Simulation summary

Formula & System & Functional & Remark & Result \\
\hline
amorphous In-Ga-Zn oxide (In:Ga:Zn = 3:1:1) & O atom (bonded to 1 In and 3 Zn; to 1 In and 2 Zn without the defect; 3.20 Å from the defect) at an O vacancy holding one H (charge -1; as H on metal; the missing O was bonded to 2 In and 2 Zn; nearest metals Zn at 1.7 Å, In at 2.2 Å, Zn at 2.3 Å, In at 2.6 Å and Zn at 3.7 Å) & r2SCAN & not checked against measurements; a learned potential made the glass; it may ionize in a larger cell; metals trap two of the electrons, and in HSE06 such forms are almost never as stable as charge +1; without the cell's charged background, about 0.2 eV higher per unit of positive charge; with the core hole its sign may differ & O 1s binding energy shift in the initial-state approximation, relative to the O mean in the pristine film -0.16 eV; initial-state oxygen 1s core-electron binding energy minus that of the same atom without the defect 0.02 eV \\
(101) face of alpha-cristobalite (SiO$_{2}$) bearing 4.9 fluorine atoms per square nanometer & N atom (bonded to 2 C and Si) of intact adsorbed SiMe2(NMe2)2, surface concentration Γ = 0.61 nm⁻² & PBEsol ΔSCF on r²SCAN+rVV10 geometries & its lab check passed, but had no case like this & N 1s core-level binding energy (CLBE, from the surface's pre-adsorption vacuum level, aligned to one measured peak) 404.98 eV \\